Calculated properties

Q: What does PET-OMAD-S (machine-learned potential) give for Ta4AsP3 (C2)?
A: The bulk modulus B_0 is 197 GPa.

Q: What does DFT-PBE give for TaNbAsP (Pmm2)?
A: The bulk modulus B_0 is 183 GPa.

Q: What does MACE-MPA-0+D3(BJ) (machine-learned potential) give for Sb2SSeTe (R3m)?
A: The bulk modulus B_0 is 41 GPa.

Task: estimate the SevenNet-l3i5 (machine-learned potential) result for ordered Al1.5In0.5O3 (R3).
Answer: bulk modulus B_0 201 GPa

Task: estimate the PET-OMAD-S (machine-learned potential) result for Ga5AlZnAgHf4 (P-1).
Answer: bulk modulus B_0 119 GPa

Q: What does DFT-PBE give for spinel CdGa2O4 (Fd-3m)?
A: The bulk modulus B_0 is 155 GPa.

Task: estimate the EAM (force field) result for Fe2Pd3Pt3 (Fmm2).
Answer: bulk modulus B_0 244 GPa

Q: What does DFT-PBE give for ordered Ba0.75Sr0.25 (Fm-3m)?
A: The bulk modulus B_0 is 9 GPa.